DFT results

Crystal & Space group & System & Method & Remark & Result \\
\hline
adsorbate-free Cu(111) & - & I atom (bonded to 3 Cu of the surface; one of 3 alike) of reacted SiI4 (split into ISi (on Cu) and 3 × I (on Cu)), at a coverage of 1.14/nm² & r2SCAN on r2SCAN+rVV10 geometries & other products may be lower & net Bader charge of the iodine atom in the ground state -0.30 e; Bader charge on core-ionised I, counting the hole's positive charge 0.07 e; adsorbate's uptake of Bader electrons in response to core ionisation (overstates the charge transfer) 0.76 \\
amorphous Si$_3$N$_4$ bearing 4.3 NH$_2$ groups and 4.3 NH groups per square nanometer & - & I atom (in HfI3; bonded to Hf; one of 3 alike) of reacted HfI4 (split into HfI3 (on N) and I (on Si)), at a coverage of 0.86/nm² & r2SCAN on r2SCAN+rVV10 geometries & one small patch, and a learned potential made the glass; the surface is metastable, as it has a lower form; other products may be lower & net Bader charge of the iodine atom in the ground state -0.60 e; Bader charge on core-ionised I, counting the hole's positive charge 0.07 e; adsorbate's uptake of Bader electrons in response to core ionisation (overstates the charge transfer) 0.18; difference between the highest and lowest initial-state I 3d5/2 shifts of like atoms 0.31 eV \\
Ru(0001)-p(2×2)-O (θ = 1/4, hcp sites) & - & I atom (bonded to 3 Ru of the surface; one of 3 alike) of reacted SiI4 (split into ISi (on O and Ru) and 3 × I (on Ru)), at a coverage of 0.99/nm² & r2SCAN on r2SCAN+rVV10 geometries & other products may be lower & net Bader charge of the iodine atom in the ground state -0.15 e; Bader charge on core-ionised I, counting the hole's positive charge 0.10 e; adsorbate's uptake of Bader electrons in response to core ionisation (overstates the charge transfer) 0.84; difference between the highest and lowest initial-state I 3d5/2 shifts of like atoms 0.19 eV \\
bare Si(100) p(2×2) surface with tilted dimers & - & I atom (bonded to Hf, and to Si of the surface; one of 2 alike) of intact adsorbed HfI4, at a coverage of 0.85/nm² & r2SCAN on r2SCAN+rVV10 geometries & - & net Bader charge of the iodine atom in the ground state -0.48 e; Bader charge on core-ionised I, counting the hole's positive charge 0.05 e; adsorbate's uptake of Bader electrons in response to core ionisation (overstates the charge transfer) 0.34 \\
clean (110) surface of NiAl & - & I atom (in I3Ti; bonded to Ti, and to Ni of the surface) of reacted TiI4 (split into I3Ti (on Ni) and I (on Al and Ni)), at a coverage of 1.08/nm² & r2SCAN on r2SCAN+rVV10 geometries & other products may be lower & net Bader charge of the iodine atom in the ground state -0.44 e; Bader charge on core-ionised I, counting the hole's positive charge -0.02 e; adsorbate's uptake of Bader electrons in response to core ionisation (overstates the charge transfer) 0.75 \\
hydroxylated α-Al2O3(0001), with 15.3 bridging OH per nm² & - & I atom (in H2ISi; bonded to Si; accepting an H bond from O) of the adsorbed product of the step O-H* + SiH2I2 → O-SiH2I* + HI, coverage 0.73 per nm² & r2SCAN on r2SCAN+rVV10 geometries & the product may have lower forms & net Bader charge of the iodine atom in the ground state -0.63 e; Bader charge on core-ionised I, counting the hole's positive charge 0.10 e; adsorbate's uptake of Bader electrons in response to core ionisation (overstates the charge transfer) 0.16 \\
NiSi(010) (clean surface, Pnma indexing, b = shortest axis) & - & I atom (bonded to Si, and to Si of the surface) of intact adsorbed SiH2I2, at a coverage of 0.89/nm² & r2SCAN on r2SCAN+rVV10 geometries & the thin slab distorts; the surface is metastable, as it has a lower form; partly dissociated, with a bond stretched by over 18%; at best metastable, as a reacted form is lower & net Bader charge of the iodine atom in the ground state -0.44 e; Bader charge on core-ionised I, counting the hole's positive charge 0.01 e; adsorbate's uptake of Bader electrons in response to core ionisation (overstates the charge transfer) 0.64 \\
a-SiO$_2$ (4.1 OH/nm²) & - & I atom (bonded to Ti; one of 2 alike) of intact adsorbed TiI4, at a coverage of 0.69/nm² & r2SCAN on r2SCAN+rVV10 geometries & one small patch, and a learned potential made the glass; the surface is metastable, as it has a lower form & net Bader charge of the iodine atom in the ground state -0.49 e; Bader charge on core-ionised I, counting the hole's positive charge 0.09 e; adsorbate's uptake of Bader electrons in response to core ionisation (overstates the charge transfer) 0.09 \\
cubic titanium nitride & Fm-3m & I in an interstitial position (I$_\text{i}$), energetically most favorable site, I dislodges N and takes its place, 6 Ti and 13 N around I, host N moved off regular sites & r²SCAN & - & net Bader charge of iodine -0.55 e; I Bader volume 20.0 Å3 \\